Formula  Symmetry  System  Theory  Result
GdMnGe₂O₇  Cmme  neutral Gd-on-Mn antisite (GdMn), supercell size: 44 atoms  DFT (r2SCAN)  net spin magnetic moment per cell 47 Bohr magnetons; largest atomic spin magnetic moment 6.756 Bohr magnetons
Ba₂InPbP (barium indium lead phosphide)  P2₁/m  (0 1 0) surface, 7.1 Å slab  r2SCAN+SOC  N(E) within ~0.2 eV of E_F 0.781 states/eV per atom